Computed values

compound  space group  system  functional  remark  result
GaAl3P4  P-43m  Rh on Al's site, an ordered alloy  r2SCAN with HSE06 band edges  -  zero-phonon line for hole capture in charge state -1 1.36 eV; Franck–Condon shift for hole capture at charge -1 0.19 eV; avg. phonon energy (h⁺ capture at q = -1) 34 meV; Huang–Rhys factor S (lower bound, hole capture, q = -1) 5.6; classical barrier for nonradiative hole capture in charge state -1 1.77 eV; 300 K emission peak width (FWHM) for capture of a VBM hole by the -1 charge state 0.25 eV
Ga$_7$AlAs$_8$  F$\bar{4}$3m, no. 216  Sb$_{Al}$, atomically ordered alloy  hybrid DFT (HSE06)  -  zero-phonon line for hole capture in charge state +1 0.86 eV; Franck–Condon shift for hole capture at charge +1 0.22 eV; avg. phonon energy (h⁺ capture at q = +1) 23 meV; Huang–Rhys factor S (lower bound, hole capture, q = +1) 9.5; classical barrier for nonradiative hole capture in charge state +1 0.46 eV; E$_{em}$ (radiative h⁺ capture, initial charge +1) 0.64 eV
orthorhombic Sb$_2$S$_3$  -  Mo$_{Sb}$, at the 4c position, 5 × S at ⟨d⟩ = 2.70 Å  r2SCAN+rVV10 with HSE06 band edges  a charge may not be stable  0–0 transition energy for electron capture starting from charge state +1 1.08 eV; Franck–Condon relaxation energy on electron trapping by the +1 charge state 0.28 eV; average phonon energy ⟨ħω⟩ for electron trapping at a defect of charge +1 27 meV; lower bound on the Huang–Rhys factor S for electron capture in charge state +1 10.5; configuration-coordinate crossing-point barrier for electron capture by the +1 charge state 0.57 eV; free-to-bound emission linewidth at room temperature (electron capture in charge state +1) 0.30 eV
MgZn$_3$Se$_4$  P$\bar{4}$3m, no. 215  Hf$_{Mg}$, atomically ordered alloy  hybrid DFT (HSE06)  -  zero-phonon line for hole capture in charge state +1 1.89 eV; Franck–Condon shift for hole capture at charge +1 0.32 eV; avg. phonon energy (h⁺ capture at q = +1) 24 meV; Huang–Rhys factor S (lower bound, hole capture, q = +1) 13.3; classical barrier for nonradiative hole capture in charge state +1 1.88 eV; E$_{em}$ (radiative h⁺ capture, initial charge +1) 1.56 eV
GaAlSb$_2$  P$\bar{4}$m2, no. 115  C$_{Al}$, atomically ordered alloy  DD-RSH-CAM  this method missed its lab check on levels  zero-phonon line for hole capture in charge state 0 0.64 eV; Franck–Condon shift for hole capture at charge 0 0.10 eV; E$_{em}$ (radiative h⁺ capture, initial charge 0) 0.55 eV; 300 K emission peak width (FWHM) for capture of a VBM hole by the 0 charge state 0.17 eV
wurtzite ZnO  P6$_3$mc, no. 186  Ru$_{Zn}$  r2SCAN with HSE06 band edges  -  zero-phonon line for hole capture in charge state +1 1.84 eV; Franck–Condon shift for hole capture at charge +1 0.88 eV; avg. phonon energy (h⁺ capture at q = +1) 59 meV; Huang–Rhys factor S (lower bound, hole capture, q = +1) 14.8; classical barrier for nonradiative hole capture in charge state +1 0.26 eV; 300 K emission peak width (FWHM) for capture of a VBM hole by the +1 charge state 0.59 eV
Si$_2$CN$_4$  Aea2, no. 41  Y$_{C}$  r2SCAN with HSE06 band edges  this method missed its lab check on levels  0–0 transition energy for electron capture starting from charge state 0 3.03 eV; Franck–Condon relaxation energy on electron trapping by the 0 charge state 1.34 eV; free-to-bound emission linewidth at room temperature (electron capture in charge state 0) 0.73 eV
rhombohedral BaTiO$_3$  R3m, no. 160  Ta$_{Ti}$  DD-RSH-CAM  this method missed its lab check on levels  zero-phonon line for hole capture in charge state 0 3.73 eV; Franck–Condon shift for hole capture at charge 0 1.10 eV; avg. phonon energy (h⁺ capture at q = 0) 79 meV; Huang–Rhys factor S (lower bound, hole capture, q = 0) 13.9; classical barrier for nonradiative hole capture in charge state 0 1.57 eV; E$_{em}$ (radiative h⁺ capture, initial charge 0) 2.63 eV
2H-MoTe$_2$  P6$_3$/mmc, no. 194  Sn$_{Mo}$  hybrid DFT (HSE06)  -  0–0 transition energy for electron capture starting from charge state 0 0.77 eV; Franck–Condon relaxation energy on electron trapping by the 0 charge state 0.02 eV; peak photon energy emitted if electron capture by the 0 charge state is radiative 0.75 eV; free-to-bound emission linewidth at room temperature (electron capture in charge state 0) 0.07 eV
AlSb  F-43m  Sr on Al's site  hybrid DFT (HSE06)  not checked against measurements  0–0 transition energy for electron capture starting from charge state 0 1.19 eV; Franck–Condon relaxation energy on electron trapping by the 0 charge state 0.40 eV; average phonon energy ⟨ħω⟩ for electron trapping at a defect of charge 0 18 meV; configuration-coordinate crossing-point barrier for electron capture by the 0 charge state 0.40 eV; peak photon energy emitted if electron capture by the 0 charge state is radiative 0.79 eV; free-to-bound emission linewidth at room temperature (electron capture in charge state 0) 0.35 eV
InAl$_3$P$_4$  P$\bar{4}$3m, no. 215  W$_{Al}$, atomically ordered alloy  hybrid DFT (HSE06)  -  zero-phonon line for hole capture in charge state 0 1.44 eV; Franck–Condon shift for hole capture at charge 0 0.19 eV; avg. phonon energy (h⁺ capture at q = 0) 40 meV; Huang–Rhys factor S (lower bound, hole capture, q = 0) 4.8; classical barrier for nonradiative hole capture in charge state 0 2.05 eV; E$_{em}$ (radiative h⁺ capture, initial charge 0) 1.25 eV
ferroelectric LiTaO$_3$  -  Co$_{i}$  hybrid DFT (HSE06)  a lower state may be missing; this method missed its lab check on levels  zero-phonon line for hole capture in charge state +1 3.89 eV; Franck–Condon shift for hole capture at charge +1 1.14 eV; avg. phonon energy (h⁺ capture at q = +1) 65 meV; Huang–Rhys factor S (lower bound, hole capture, q = +1) 17.4; classical barrier for nonradiative hole capture in charge state +1 1.66 eV; E$_{em}$ (radiative h⁺ capture, initial charge +1) 2.75 eV
cubic CaF$_2$  -  Pb$_{Ca}$  r2SCAN with HSE06 band edges  a charge may not be stable  0–0 transition energy for electron capture starting from charge state +1 6.77 eV; Franck–Condon relaxation energy on electron trapping by the +1 charge state 1.75 eV; average phonon energy ⟨ħω⟩ for electron trapping at a defect of charge +1 54 meV; lower bound on the Huang–Rhys factor S for electron capture in charge state +1 32.4; configuration-coordinate crossing-point barrier for electron capture by the +1 charge state 3.60 eV; free-to-bound emission linewidth at room temperature (electron capture in charge state +1) 0.82 eV
α-quartz GeO$_2$  -  Ag$_{Ge}$  r2SCAN with HSE06 band edges  -  0–0 transition energy for electron capture starting from charge state 0 3.00 eV; Franck–Condon relaxation energy on electron trapping by the 0 charge state 0.84 eV; average phonon energy ⟨ħω⟩ for electron trapping at a defect of charge 0 65 meV; configuration-coordinate crossing-point barrier for electron capture by the 0 charge state 1.38 eV; free-to-bound emission linewidth at room temperature (electron capture in charge state 0) 0.60 eV
Al$_7$BN$_8$  Cm, no. 8  Mo$_{i}$, atomically ordered alloy  r2SCAN with HSE06 band edges  a lower state may be missing  0–0 transition energy for electron capture starting from charge state +1 2.67 eV; Franck–Condon relaxation energy on electron trapping by the +1 charge state 0.69 eV; average phonon energy ⟨ħω⟩ for electron trapping at a defect of charge +1 99 meV; lower bound on the Huang–Rhys factor S for electron capture in charge state +1 7.0; configuration-coordinate crossing-point barrier for electron capture by the +1 charge state 1.42 eV; free-to-bound emission linewidth at room temperature (electron capture in charge state +1) 0.63 eV
MgZn7Se8  F-43m  Bi on Mg's site, an ordered alloy  r2SCAN with HSE06 band edges + a polaron self-interaction correction  -  zero-phonon line for hole capture in charge state 0 2.07 eV; Franck–Condon shift for hole capture at charge 0 0.61 eV; avg. phonon energy (h⁺ capture at q = 0) 14 meV; Huang–Rhys factor S (lower bound, hole capture, q = 0) 43.0; classical barrier for nonradiative hole capture in charge state 0 0.87 eV; 300 K emission peak width (FWHM) for capture of a VBM hole by the 0 charge state 0.42 eV
ferroelectric LiNbO$_3$  -  Ag$_{i}$  hybrid DFT (HSE06)  a lower state may be missing; a less sure level; a charge may not be stable; the guest may have taken a host atom's site; this method missed its lab check on levels  0–0 transition energy for electron capture starting from charge state +2 3.41 eV; Franck–Condon relaxation energy on electron trapping by the +2 charge state 1.36 eV; average phonon energy ⟨ħω⟩ for electron trapping at a defect of charge +2 59 meV; lower bound on the Huang–Rhys factor S for electron capture in charge state +2 23.2; configuration-coordinate crossing-point barrier for electron capture by the +2 charge state 0.77 eV; peak photon energy emitted if electron capture by the +2 charge state is radiative 2.05 eV
ScAl$_7$N$_8$  Cm, no. 8  Li$_{Al}$, ordered compound, not a random alloy, Wyckoff site 2a, 4 × N at d$_{avg}$ = 1.91 Å  hybrid DFT (HSE06)  a lower state may be missing  0–0 transition energy for electron capture starting from charge state -1 3.63 eV; Franck–Condon relaxation energy on electron trapping by the -1 charge state 0.74 eV; average phonon energy ⟨ħω⟩ for electron trapping at a defect of charge -1 73 meV; lower bound on the Huang–Rhys factor S for electron capture in charge state -1 10.1; configuration-coordinate crossing-point barrier for electron capture by the -1 charge state 2.85 eV; peak photon energy emitted if electron capture by the -1 charge state is radiative 2.89 eV
hafnon (HfSiO$_4$)  -  Fe$_{Si}$  DD-RSH-CAM  this method missed its lab check on levels  zero-phonon line for hole capture in charge state -2 6.60 eV; Franck–Condon shift for hole capture at charge -2 1.04 eV; avg. phonon energy (h⁺ capture at q = -2) 91 meV; Huang–Rhys factor S (lower bound, hole capture, q = -2) 11.4; classical barrier for nonradiative hole capture in charge state -2 7.45 eV; E$_{em}$ (radiative h⁺ capture, initial charge -2) 5.56 eV
ZrSiO$_4$  I4$_1$/amd, no. 141  Mn$_{i}$  hybrid DFT (HSE06)  a lower state may be missing; this method missed its lab check on levels  zero-phonon line for hole capture in charge state +1 4.18 eV; Franck–Condon shift for hole capture at charge +1 0.93 eV; avg. phonon energy (h⁺ capture at q = +1) 73 meV; Huang–Rhys factor S (lower bound, hole capture, q = +1) 12.7; classical barrier for nonradiative hole capture in charge state +1 2.83 eV; E$_{em}$ (radiative h⁺ capture, initial charge +1) 3.25 eV
GaAl$_7$N$_8$  Cm, no. 8  Li$_{Ga}$, atomically ordered alloy  hybrid DFT (HSE06)  -  0–0 transition energy for electron capture starting from charge state -1 3.45 eV; Franck–Condon relaxation energy on electron trapping by the -1 charge state 0.82 eV; average phonon energy ⟨ħω⟩ for electron trapping at a defect of charge -1 75 meV; lower bound on the Huang–Rhys factor S for electron capture in charge state -1 10.9; configuration-coordinate crossing-point barrier for electron capture by the -1 charge state 2.09 eV; peak photon energy emitted if electron capture by the -1 charge state is radiative 2.63 eV
Zn2SnO4  P4122  Ni on Sn's site  r2SCAN with HSE06 band edges  this method missed its lab check on levels  zero-phonon line for hole capture in charge state -1 2.25 eV; Franck–Condon shift for hole capture at charge -1 0.82 eV; avg. phonon energy (h⁺ capture at q = -1) 51 meV; Huang–Rhys factor S (lower bound, hole capture, q = -1) 16.1; classical barrier for nonradiative hole capture in charge state -1 0.63 eV; 300 K emission peak width (FWHM) for capture of a VBM hole by the -1 charge state 0.55 eV
MgZnO2  Pmc21  Na on Mg's site, an ordered alloy  DD-RSH-CAM  this method missed its lab check on levels  0–0 transition energy for electron capture starting from charge state 0 3.45 eV; Franck–Condon relaxation energy on electron trapping by the 0 charge state 1.23 eV; average phonon energy ⟨ħω⟩ for electron trapping at a defect of charge 0 49 meV; lower bound on the Huang–Rhys factor S for electron capture in charge state 0 24.9; configuration-coordinate crossing-point barrier for electron capture by the 0 charge state 1.01 eV; peak photon energy emitted if electron capture by the 0 charge state is radiative 2.23 eV
Mg$_3$CdTe$_4$  P$\bar{4}$3m, no. 215  Re$_{Cd}$, atomically ordered alloy  DD-RSH-CAM  -  0–0 transition energy for electron capture starting from charge state +1 2.40 eV; Franck–Condon relaxation energy on electron trapping by the +1 charge state 0.46 eV; average phonon energy ⟨ħω⟩ for electron trapping at a defect of charge +1 21 meV; lower bound on the Huang–Rhys factor S for electron capture in charge state +1 22.2; configuration-coordinate crossing-point barrier for electron capture by the +1 charge state 2.03 eV; peak photon energy emitted if electron capture by the +1 charge state is radiative 1.94 eV